Formula, Symmetry, Method, Cell volume per atom [Å^3/atom]
Sr3CuZn3, C2/m, DFT (r2SCAN), 27.4